r2SCAN-D4/SMD//B3LYP-D4 run on the aqueous cleavage of the Si-N bond of SiF3-NHSiH3 (a cluster model of silicon nitride) by HF2⁻, 6 further explicit waters, etchant at 1 mol/L, associative path (remark: this method missed its lab check) finished: Gibbs free energy of TS4 (Si–F bond formation) relative to the separated reactants at 25 °C = 12.6 kJ mol⁻¹, G_rel of the 4th intermediate (adduct, 25 °C, separated reactants as reference) = -48.1 kJ mol⁻¹, Gibbs energy of the fifth transition state relative to the separated reactants, Si-N breaks and H transfer, 25 °C = -26.8 kJ mol⁻¹, Gibbs free energy of the product complex relative to the separated reactants at 25 °C = -51.2 kJ mol⁻¹
rev-vdW-DF2 run on a single Zn adatom on bare AlN(10-10) (remark: the same calculation in r2SCAN+rVV10 missed its lab check on barriers) finished: hopping barrier along the easiest diffusion direction = 0.316 eV, ΔE_hop, second easiest direction = 0.586 eV
DFT-r2SCAN run on Mo substituting for Al at the Σ9 (221)[1-10] symmetric tilt grain boundary in CsCl-type NiAl, 1.35 solute atoms per nm² (remark: a lower structure may exist) finished: minimum Mo–Ni separation = 2.47 angstrom, minimum Mo–Al separation = 2.65 angstrom, q_Bader(Mo solute) = 0.16 e, additional expansion perpendicular to the boundary plane vs. the clean boundary = -0.01 angstrom
HSE06 on r2SCAN geometries run on amorphous InGaZnO_x (In/Ga/Zn molar ratio 1/3/6), O atom (bonded to 1 In, 2 Ga and 1 Zn; 3.62 Å from the defect) at interstitial H (charge +1; as a hydroxyl; nearest metals Zn at 2.4 Å, Zn at 2.4 Å, Zn at 2.5 Å, In at 2.8 Å and Ga at 2.8 Å) (remark: such values missed their lab check; a learned potential made the glass; includes a lasting rearrangement of the glass) finished: C_Q (e²qQ/h) of ¹⁷O = 1.94 MHz